{"compound": "ReS3SeW", "system": "freestanding sheet", "method": "PBEsol", "nearest-neighbor distance averaged over all atoms [Å]": 2.404, "height difference Δz between the highest and lowest atoms [Å]": 3.448, "a-axis length [Å]": 3.131, "unit cell dimension b [Å]": 5.474, "mean bond length between the Re site and its 6 nearest neighbours [Å]": 2.412}
{"compound": "monoclinic GeSiW", "space_group": "Cm, No. 8", "system": "+1% uniaxial strain along [010]", "method": "r²SCAN", "longest W bond length in the first coordination shell [Å]": 2.717, "average strain perpendicular to the loading direction [%]": -0.137}